Computed values

| compound | symmetry | system | method | remark | result |
|---|---|---|---|---|---|
| GeSb<sub>2</sub>Se<sub>4</sub> | - | nanosheet | LDA | doubtful: the gap is so narrow that the bands may be crossed or inverted | computed minimum vertical band gap 0.437 eV |
| SnHgTeSe | - | nanosheet, in-plane uniaxial ε = +0.75%, ⊥ shortest lattice translation | PBE | - | E<sub>strain</sub> 0.339 meV/atom; in-plane uniaxial stress (+ tensile, − compressive) 0.356 N/m |
| Cd5HgS5Se | P3m1 | at 0.5 GPa | PBE+D3(BJ) | - | m<sub>e</sub>* 0.08 m_0 |
| ZrTi<sub>2</sub>Si<sub>2</sub>Ge | Cmmm, no. 65 | +1.5% axial strain in the [100] direction | PBE | - | largest Si–ligand distance in the first coordination shell 3.035 Å; mean transverse strain ε<sub>trans</sub> -0.537 % |
| ζ-Fe2N-type W<sub>2</sub>C | - | -2.4% isotropic strain within the (001) plane | MACE-MPA-0 (machine-learned potential) | - | V/N 12 A^3/atom |
| Sc3InN4 | Pm-3m | -1.6% biaxial strain in the (001) plane | PBE | - | V/N 12 A^3/atom |
| WMoS<sub>4</sub> (tungsten molybdenum sulfide) | - | nanosheet, -0.75% in-plane biaxial strain | PET-OMAD-S (machine-learned potential) | - | E<sub>strain</sub> 1.689 meV/atom; mean in-plane 2D stress (positive = tensile) -1.274 N/m |
| CuCo<sub>5</sub>Se<sub>8</sub> (copper cobalt selenide) | F-43m, no. 216 | - | PBEsol | - | heat of formation -0.3 eV/atom |